Simulation summary

## GeSnSSe (R3m), neutral Se vacancy, 28-atom cell, from the pure elements
MACE-MPA-0 (machine-learned potential) results
formation energy: 1.1 eV

## K₆NbSbSe₈ (R3)
r2SCAN results
hole mass (harmonic mean over directions): 1.396 m_e
energy of mixing from K3SbSe4 and K3NbSe4 in the R3c structure: -3.035 meV/atom

## TiZrCN (P4mm), V substituting for Zr (next to 5 C and 1 N), 25% V
LDA results
density of states within about 0.4 eV of the Fermi level: 0.329 states/eV per atom

## VNiSi (F-43m), (110) surface, 3.8 Å film
PBE results
largest spin moment on one atom: 1.100 μB

## hafnium zirconium nitride HfZr₂N₃ (P-3m1), (10-10) surface plane, 11.1 Å film
PBE results
remark: doubtful: it includes the strain energy of another functional's geometry
surface energy: 2.6 J/m²

## zinc-blende InP (F-43m), Ge substituting for In, 1 in 27
r2SCANh results
theoretical widest gap near the Fermi level: 0.818 eV
theoretical gap between filled and empty levels: 0.000 eV
largest spin moment on one atom: 0.116 μB
experimental value: undoped InP (zinc blende, F-43m): band gap = 1.34 eV (300 K)

## ordered Al₀.₅Ga₀.₅N (P3m1), neutral aluminum vacancy (site 2 of 2), 32-atom cell, from the pure elements
PBEsol results
formation energy: 9.4 eV

## molybdenum antimonide (Im-3m), substitutional lead impurity at the antimony site (7-fold site), 1 in 28
r2SCAN results
remark: doubtful
density of states within about 0.4 eV of the Fermi level: 0.730 states/eV per atom